DFT results

r2SCAN+rVV10 predicts that intermetallic YCo [R3̄m, rhombohedral] has an absorption of a small sphere in water (400 to 700 nm) of 18 μm²/μm³ and an absorption of a small sphere in water (700 to 1350 nm) of 6.3 μm²/μm³.
HSE06 gives Rb2NaInI4 [P2/m] a calculated least direct gap of 3.53 eV, a calculated band gap with spin-orbit coupling of 3.30 eV and a calculated least direct gap with spin-orbit coupling of 3.44 eV.
r2SCAN+rVV10 gives UCs₂O₂Se₂ [C2/m, monoclinic] a mean Bader basin volume (Cs) of 37.2 Å³, a mean Bader basin volume (U) of 17.3 Å³, a mean Bader basin volume (O) of 16.8 Å³ and a mean Bader basin volume (Se) of 39.2 Å³.
r2SCAN gives intermetallic Mg₄PtCu [I422, tetragonal] an absorption of a small sphere in water (400 to 700 nm) of 20 μm²/μm³ and an absorption of a small sphere in water (700 to 1350 nm) of 3.5 μm²/μm³.
r2SCAN predicts that Ca3PuN4 [C2/m] has an electron mass (along b) of 1.1 m_e and an electron mass (along c) of 6.9 m_e.
r2SCAN predicts that intermetallic MoRh₄Pt₃ [I4/mmm, tetragonal] has a nearest neighbours (Mo–Rh) of 2.68 Å and a nearest neighbours (Rh–Pt) of 2.68 Å.
r2SCAN+rVV10 gives potassium sodium tin bromide (K₃Na₃SnBr₈) [R3̄m, rhombohedral] a hole mass (in the ab plane) of 2.0 m_e and a hole mass (along c) of 6.5 m_e.
r2SCAN gives barium hafnium zirconium oxide (Ba₂HfZrO₆) [Fm3̄m, cubic] a gap slope with pressure of 15.3 meV/GPa, a calculated gap slope with log volume of -2.56 eV, a calculated least direct gap slope with log volume of -2.56 eV and a hydrostatic bulk modulus of 167 GPa.
r2SCAN predicts that ScHfGe2 [Amm2] has an elastic constant (C11) of 208 GPa, an elastic constant (C12) of 100 GPa, an elastic constant (C13) of 29.9 GPa, an elastic constant (C22) of 197 GPa, an elastic constant (C23) of 55.0 GPa and an elastic constant (C33) of 266 GPa.
r2SCAN predicts that intermetallic Ni₂PtCu [I4̄m2, tetragonal] has an interband ε2 (3 eV) of 11 and an interband ε2 (5 eV) of 5.2.
r2SCAN gives Na3U2PuN6 [C2/m] a volume of 15.0 Å³/atom.
r2SCAN+rVV10 predicts that TaTl₂Br₄Cl₂ [C2/m, monoclinic] has a distance to the next valence band of its spin of 2.17 eV.